When Sb on Si's site with added H near the interface of nitrided SiO2 on the polar faces of 4H-SiC (3.1 Å into the 4H-SiC from interface 1 (4H-SiC Si face (0001), SiO2 nitrided)) is calculated with HSE (remark: one site in one model; its depth differs with its charge; not checked against measurements), the Eb (positive = bound) vs. H_i at 4.9 Å depth in 4H-SiC, EF = E_VBM of 4H-SiC is 1.22 eV, the binding energy (positive if bound) relative to interstitial H 4.9 Å into the 4H-SiC, Fermi level at mid-gap of 4H-SiC is 2.16 eV and the energy to release H into an interstitial site 4.9 Å into 4H-SiC, Fermi level at the 4H-SiC conduction-band minimum is 2.36 eV.